At the rev-vdW-DF2 level, the band of the Hf-Cl stretch of Cl bonded to Hf (one mode per cell) at the reacting site before the step O-H* + (O)2HfCl2* → (O)3HfCl* + HCl (earlier: HfCl4 binds at O-H and loses Cl as HCl, then the grafted group loses Cl as HCl to another O-H) on SiO₂ (amorphous, surface OH: 4.1 nm⁻²) (1.5 nm² cell) (remark: such values missed their lab check in r2SCAN+rVV10; one small patch, and a learned potential made the glass; less sure, as it couples to atoms that were held) shows a wave number (harmonic) of 387 1/cm.
At the r2SCAN+rVV10//rev-vdW-DF2 level, CH₂CHCH₂ adsorbed on Co/Si-terminated CoSi₂(110) (1.21 nm² cell) (remark: not checked against measurements) shows an adsorbate formation energy averaged over the layer, 7.4 nm⁻², with chemical potentials set by CH₄(g) and H₂(g) of 3.33 eV.
At the r2SCAN+rVV10 level, one NH3 molecule in amorphous SiOC (9 at.% C, no H, modeled as Si₄₂C₁₀O₆₄) (at one cell's lowest site, centred 2.31 Å from the nearest atom of the undisturbed glass, closest contact N to Si 2.00 Å) (remark: not checked against measurements; the glass is a bond-switching model; for the intact gas, which may also react with the glass) shows an incorporation energy E_inc (free-gas reference, negative means bound) of -1.10 eV and a ZPE correction to E_sol of 0.17 eV.
At the scalar-relativistic CCSD(T) level, a single gas-phase pair of neutral Kr and Ag atoms (lowest electronic state found, head-on collision, by centre-of-mass energy) (remark: not checked against measurements; less sure, as one determinant describes the pair poorly) shows an apsis of the collision at 1000 eV of 0.665 Å.
At the DFT-HSE06 level, a Ga vacancy near the interface of Al2O3 on GaN(0001) (4.2 Å into the GaN from interface 2, the N face, (000-1), of GaN against Al2O3, at a site bonded to 4 N) (remark: one site in one model; the defect moves or rebonds away from this site; includes a wider rearrangement of the stack; not converged with the cell's size; a broken-symmetry spin state; this method missed its lab check) shows a U_eff = E(q+1) + E(q−1) − 2E(q) at q = +2 of -0.09 eV and a U_eff = E(q+1) + E(q−1) − 2E(q) at q = +1 of -0.47 eV.
At the transition-state theory on r2SCAN+rVV10 level, HfCl4 adsorbed on a full inhibitor layer of butanethiol (bound by BuSH → C4H9S* + ½ H2; 5.9 per nm²) on bare Mo(110) (1.54 nm² cell, gas at 10 Pa) (remark: not checked against measurements; with estimated vibrations) shows a log10(θ) at adsorption-desorption equilibrium for the intact molecule, 250 °C, reactions ignored of -10.1.
According to HSE06 on r2SCAN+rVV10 geometries, a free-standing (100) film of 6 cation layers cut from non-polar orthorhombic (Pbcn) ZrO2 (indexed on a 5.0 × 5.6 × 5.2 Å cell, with 1 H2O taken up on each face per 29 Å² cell) (remark: not checked against measurements) has a bulk energy of the parent phase with respect to monoclinic P21/c bulk of 112.1 meV per cation.
At the HSE06 on r2SCAN geometries level, an O atom (bonded to 1 In and 2 Ga; 3.69 Å from the defect) at an O vacancy (charge +2; the missing O was bonded to 2 In and 1 Zn; nearest metals In at 2.2 Å, In at 2.4 Å, Zn at 2.6 Å, Zn at 3.7 Å and Zn at 3.7 Å) in low-density non-crystalline InGaZnO₄ (mass density 5.53 g/cm³) (remark: such values missed their lab check; a learned potential made the glass) shows a ¹⁷O quadrupole coupling constant (C_Q) of 6.16 MHz.